With DFT (LDA), we obtain for Cs2Cu6S2TeSe (space group Cm) (remark: doubtful: it includes the strain energy of another functional's geometry) an energy of mixing from CsCu3SSe and CsCu3STe in the P3m1 structure of 2.840 meV/atom.